First-principles data

* CH3CHOH adsorbed on (111)-oriented rhodium after prior adsorption of 1.9 C₅H₅ groups per nm², 1.57 nm² cell: r2SCAN+rVV10//rev-vdW-DF2 (remark: the same calculation in rev-vdW-DF2 missed its lab check on clean surfaces; the slab's lower magnetic state isn't used; the clean surface's cell may differ in width) shift in adsorption energy vs. the clean surface (positive if weaker) 0.15 eV
* H2O2 adsorbed on Ir(111) precovered with 7.8 CO per nm², 1.03 nm² cell: optB88-vdW//rev-vdW-DF2 (remark: the same calculation in rev-vdW-DF2 missed its lab check on clean surfaces; it binds differently on the clean surface) shift in adsorption energy vs. the clean surface (positive if weaker) 0.22 eV